HSE predicts that triclinic LiSrLa5Mo2Tc3O18 in No. 1 has an E_f of -2.63 eV/atom.

r2SCAN+rVV10 gives MgScVS4 in Cm a mean atomic volume of 19.1 Å3/atom.

r²SCAN gives tetragonal MgTa in No. 129 a ρ_calc of 8.50 g/cm³, a formation energy with respect to competing phases of 89 meV atom⁻¹, a cohesive energy of 4.75 eV/atom and a N(EF) of 0.56 per eV per atom.

r2SCAN+U predicts that monoclinic MnReF6 in No. 13 has an E_f of -2.57 eV/atom.

r2SCAN+rVV10 gives tetragonal RuVO5 in No. 129 a mean atomic volume of 12.6 Å3/atom.

r2SCAN+rVV10 predicts that orthorhombic YRhGaSb3 in No. 64 has an E_f of -0.58 eV/atom.

r²SCAN predicts that orthorhombic MgSnP2 in No. 55 has a magnetization M of 0.00 μB/atom.

r²SCAN gives V5Os3B12 in P-6m2 a mean atomic volume of 8.8 Å3/atom.

spin-polarised G0W0 from HSE06 (with r2SCAN+U's spin-orbit coupling added) gives SrGe2VO6 in C2/c (start: HSE06) a G0W0(HSE06) quasiparticle gap including SOC of 2.59 eV, a conduction band edge spin splitting (HSE06+G0W0 with SOC) of 0.00 eV and a separation between the CBM and the lowest empty d state in spin-orbit-corrected one-shot GW starting from HSE06 of 2.68 eV.

r2SCAN+rVV10 predicts that rhombohedral InSn3Sb in No. 160 has a shear elastic modulus of 24 GPa and a Young's modulus E of 61 GPa.

r²SCAN predicts that monoclinic Ni5Fe6TiO16 in No. 10 has a maximum magnetic moment on an individual atom of 3.82 Bohr magnetons, a μ0M of 0.00 T and an energy gain of the FM state over the most stable alternative spin configuration of -245 meV per magnetic atom.

the RPA on a reaction (on r2SCAN's orbitals) gives tetragonal LaYH4 in No. 141 (reaction: release_H2) a reaction energy for H2 release in the random phase approximation of 1.89 eV per molecule.

r²SCAN gives Gd2Cr3S12 in P-1 a shear elastic modulus of 26 GPa and a Young's modulus E of 68 GPa.

r²SCAN predicts that the chalcopyrite CuFeS2(100) surface has a γ_surf of 0.71 J/m2.

r2SCAN+U predicts that tetragonal LiMnF4 in No. 109 has a bulk modulus B0 of 58 GPa.

r2SCAN+rVV10 predicts that rhombohedral ordered Ba0.5Ca0.5In2BiSb in No. 166 has a magnetization M of 0.00 μB/atom.

r²SCAN gives orthorhombic Cs3MgInSn3 in No. 19 an E_f of -0.32 eV/atom.

r2SCAN+rVV10 predicts that YBi2SbTe6 in P2/m has a magnetization M of 0.00 μB/atom.

r²SCAN gives hexagonal Nb2Fe3Ru in No. 194 an E_f of -0.08 eV/atom.

r²SCAN gives monoclinic Zr2GeO6 in No. 15 a ρ_calc of 5.92 g/cm³, a formation energy with respect to competing phases of 32 meV atom⁻¹ and a cohesive energy of 6.67 eV/atom.

r²SCAN predicts that LiCaFeN2 in P3m1 has a mean atomic volume of 11.4 Å3/atom.

r²SCAN gives cubic K2GeH6 in No. 225 an E_f of -0.08 eV/atom.

r2SCAN+rVV10 predicts that monoclinic SnAs2O5 in No. 13 has a mean atomic volume of 13.6 Å3/atom.

r2SCAN+rVV10 gives monoclinic In2VAsSe6 in No. 13 a mean atomic volume of 25.5 Å3/atom.

rev-vdW-DF2 gives triclinic AgPS4 in No. 2 a mean atomic volume of 25.4 Å3/atom.

r²SCAN gives Ba2V2Se5 in Cmcm an E_f of -1.49 eV/atom.

r²SCAN predicts that L12 ZrPt3 in Pm-3m has a shear elastic modulus of 111 GPa and a Young's modulus E of 288 GPa.

r²SCAN predicts that tetragonal K5SiN3 in No. 115 (remark: the magnetic order is undecided) has a magnetization M of 0.04 μB/atom.

r²SCAN predicts that rhombohedral Y2Mg2O5 in No. 155 has a theoretical smallest valence-to-conduction band separation at the same k-point of 2.94 eV.

r²SCAN predicts that orthorhombic Sr5ZnP4 in No. 62 (without spin polarization) has a ρ_calc of 3.84 g/cm³ and a cohesive energy of 3.62 eV/atom.

G0W0 from HSE06 gives CsCl-type CsAu in No. 221 (start: HSE06) a min. Eg^dir (G0W0, HSE06 start) of 3.03 eV and a smallest vertical gap relative to the band gap Eg, both from HSE06-based G₀W₀ of 0.68 eV.

GGA-PBEsol predicts that the (11-20) surface of Zr8CoNi5Pd3Pb8 in R3m has a γ_surf of 1.65 J/m2.